Mg3TaN3 [No. 63], -2% biaxial strain in the (100) plane by MACE-MPA-0 (machine-learned potential) → energy relative to the unstrained cell 3.655 meV/atom, mean in-plane stress, positive in tension -2.305 GPa
HgZn3S3Te [No. 160], +0.8% uniaxial strain along [1-100] by HSE06 → energy relative to the unstrained cell 0.346 meV/atom, uniaxial stress, positive in tension 0.593 GPa
Sc3ZrCu2 [No. 123], +2.4% biaxial strain in the (001) plane by PBEsol (remark: doubtful) → energy relative to the unstrained cell 9.400 meV/atom
Be2SSe [No. 122], -0.8% uniaxial strain along [100] by PBEsol → energy relative to the unstrained cell 0.357 meV/atom, uniaxial stress, positive in tension -0.871 GPa
Ba4CaTe5 [I4/mmm], +1.6% biaxial strain in the (110) plane by rev-vdW-DF2 → energy relative to the unstrained cell 5.596 meV/atom, mean in-plane stress, positive in tension 1.295 GPa
Cs2AuCl [No. 63], -1.2% biaxial strain in the (001) plane by BEEF-vdW (remark: doubtful: it relaxed to a cell whose proportions differ from the given one's by over 8%) → energy relative to the unstrained cell 0.819 meV/atom, mean in-plane stress, positive in tension -0.187 GPa
Hg2ZnSeTe2 [No. 44], -2.4% uniaxial strain along [100] by PBEsol → energy relative to the unstrained cell 2.611 meV/atom, uniaxial stress, positive in tension -1.156 GPa
Ta4Nb4MnFe [No. 65], +2.4% uniaxial strain along [010] by HSE06 (remark: doubtful) → energy relative to the unstrained cell 6.405 meV/atom
CdMg4S4Se [No. 119], -1.5% biaxial strain in the (110) plane by PBEsol → energy relative to the unstrained cell 1.625 meV/atom, mean in-plane stress, positive in tension -0.750 GPa
W2S3Te [No. 156], +2% uniaxial strain along [11-20], other dimensions held by r2SCAN+rVV10 → energy relative to the unstrained cell 5.263 meV/atom, uniaxial stress, positive in tension 4.162 GPa
CdZnTe2 [No. 25], +2% biaxial strain in the (001) plane by bond-order (force field) → energy relative to the unstrained cell 4.158 meV/atom, mean in-plane stress, positive in tension 1.077 GPa
LaLiSTe [No. 166], -0.75% biaxial strain in the (10-10) plane by r²SCAN → energy relative to the unstrained cell 0.668 meV/atom, mean in-plane stress, positive in tension -0.515 GPa
spinel Mg2GeO4, +3% uniaxial strain along [001], other dimensions held by BLYP → energy relative to the unstrained cell 6.944 meV/atom, uniaxial stress, positive in tension 6.735 GPa
antifluorite Li2O, +3% uniaxial strain along [001] by r²SCAN → energy relative to the unstrained cell 4.712 meV/atom, uniaxial stress, positive in tension 6.279 GPa
Sr4ZnCdBi4 [No. 8], +2.4% biaxial strain in the (001) plane by r²SCAN → energy relative to the unstrained cell 7.210 meV/atom, mean in-plane stress, positive in tension 1.364 GPa
Li3Tl2Br5 [C2/m], -0.5% biaxial strain in the (001) plane by PBEsol → energy relative to the unstrained cell 0.162 meV/atom, mean in-plane stress, positive in tension -0.197 GPa